Computed values

formula & case & theory & remark & result \\
\hline
clean α-Al$_{2}$O$_{3}$(0001) & surface O atom (bonded to 3 Al, and to Al of the adsorbate; 0.1 Å below the adsorbate-free surface's top heavy atom; one of 3 alike) beside intact adsorbed AlMe2Cl, coverage = 0.73/nm2 & r2SCAN ΔSCF on r2SCAN+rVV10 geometries & its lab check passed, but had no case like this & O 1s binding energy (referenced to the vacuum level of the adsorbate-free surface, calibrated to one measured line) 536.29 eV; XPS chemical shift of O 1s from the substrate component 0.95 eV; initial-state component of the O 1s binding energy shift with respect to the substrate line 0.74 eV; screening component of the substrate-referenced oxygen 1s binding-energy shift 0.21 eV \\
dried amorphous SiO$_{2}$ substrate with exposed, strained silicon sites and 1.4 × 10¹⁴ free OH groups per cm² & surface O atom (bonded to H and Si; donating an H bond to O; 1.2 Å below the adsorbate-free surface's top heavy atom) beside reacted H2O (split into OH (on Si) and H (on O)), coverage = 0.69/nm2 & HSE06 ΔSCF on r2SCAN+rVV10 geometries & its lab check passed, but had no case like this; one small patch, and a learned potential made the glass; the surface is metastable, as it has a lower form; other products may be lower & O 1s binding energy (referenced to the vacuum level of the adsorbate-free surface, calibrated to one measured line) 537.93 eV; XPS chemical shift of O 1s from the substrate component -0.23 eV \\
hydroxylated monoclinic HfO$_{2}$ ($\bar{1}$11) facet with 2.3 terminal OH and 2.3 μ-OH groups per nm² & surface O atom (bonded to 2 H and Hf; donating an H bond to Cl; 0.4 Å above the adsorbate-free surface's top heavy atom) beside intact adsorbed TaCl5, coverage = 0.76/nm2 & r2SCAN ΔSCF on r2SCAN+rVV10 geometries & its lab check passed, but had no case like this; a bond of the surface opens & O 1s binding energy (referenced to the vacuum level of the adsorbate-free surface, calibrated to one measured line) 538.86 eV; XPS chemical shift of O 1s from the substrate component 3.66 eV; initial-state component of the O 1s binding energy shift with respect to the substrate line 1.66 eV; screening component of the substrate-referenced oxygen 1s binding-energy shift 2.00 eV \\
bare amorphous InGaZnO4 & surface O atom (bonded to Ga, and to C of the adsorbate; 0.2 Å below the adsorbate-free surface's top heavy atom) beside intact adsorbed CF2, coverage 0.86 per nm² & PBEsol ΔSCF on r2SCAN+rVV10 geometries & its lab check passed, but had no case like this; one small patch, and a learned potential made the glass; at best metastable, as a reacted form is lower; a bond of the surface opens & O 1s binding energy (referenced to the vacuum level of the adsorbate-free surface, calibrated to one measured line) 537.43 eV; XPS chemical shift of O 1s from the substrate component 1.34 eV \\